| formula | symmetry | method | remark | E_mix (ref. LaN and LaAs, both Fm3̄m) [meV per atom] |
|---|---|---|---|---|
| La₄AsN₃ | Pm3̄m | r2SCAN | doubtful: the cell and its end members may not have kept one structure | 346.2 |